monoclinic lead lutetium bismuth telluride (PbLu6Bi9Te24) in Cm was studied in r2SCAN+rVV10, where its net spin moment equals 0.00 μB/atom.